Computed values

Mg12CdZn2TcTe16 [I-42m]
functional: r²SCAN+rVV10
remark: the magnetic order is undecided
magnetic moment: 0.2 μB/atom